First-principles data

We ran r2SCAN molecular dynamics on the recoil ejection of Si from the surface of reconstructed amorphous SiO2 with OH (kick along the outward normal to the Si atom and not to its ligands, which has 4 Si-O bonds to the surface or its ligands and lies 2.57 Å below the highest atom, 1.45 nm² cell at 0 K, one trajectory after a recoil of 29.8 eV, the departing fragment being the kicked atoms with any ligands that hung on them, less any that have broken away) (remark: a learned potential made the glass) and found that its M_frag (atomic spheres) at 54.65 fs is 0.30 μ_B, its M_frag (atomic spheres) at 66.2 fs is 0.36 μ_B, its M_frag (atomic spheres) at 78.05 fs is 0.27 μ_B and its M_frag (atomic spheres) at 89.71 fs is 0.13 μ_B.
We ran r2SCAN molecular dynamics on the recoil ejection of ZnCl from the surface of reconstructed OH-terminated amorphous InGaZnO4 surface with 5.2 HCl/nm² added (outward-normal kick to ZnCl (1× Zn-O, 2× Zn-Cl surface bonds, Zn at −1.47 Å relative to the highest atom), 1.16 nm² cell area, 0 K, one trajectory, 4.243 eV recoil, fragment comprising the kicked atoms and ligands that remained bound to them, less any that dissociated) (remark: a learned potential made the glass) and found that its M_frag (atomic spheres) at 19.3 fs is 0.00 μ_B, its M_frag (atomic spheres) at 40.3 fs is 0.00 μ_B, its M_frag (atomic spheres) at 65.8 fs is 0.00 μ_B, its M_frag (atomic spheres) at 106.3 fs is 0.00 μ_B, its M_frag (atomic spheres) at 154.3 fs is 0.00 μ_B and its M_frag (atomic spheres) at 223.3 fs is 0.00 μ_B.
We ran r2SCAN molecular dynamics on the recoil ejection of Cl from the surface of Si0.5Ge0.5(100)-(2×1), with one H on each dimer atom, then modified (added HCl: 2.4 per nm²) (kick along the outward normal to the Cl atom, which has 1 Cl-Si bond to the surface and is outermost, 1.22 nm² cell at 0 K, one trajectory after a recoil of 4.203 eV, the departing fragment being the kicked atoms with any ligands that hung on them, less any that have broken away) and found that its M_frag (atomic spheres) at 10.71 fs is 0.00 μ_B, its M_frag (atomic spheres) at 23.46 fs is 0.00 μ_B, its M_frag (atomic spheres) at 38.86 fs is 0.00 μ_B, its M_frag (atomic spheres) at 69.66 fs is 0.00 μ_B, its M_frag (atomic spheres) at 131.26 fs is 0.07 μ_B and its M_frag (atomic spheres) at 243.46 fs is 0.10 μ_B.